Simulation summary

When U2Co2Al (space group P4/mbm) is calculated with r2SCAN, the volume is 17 Å³/atom.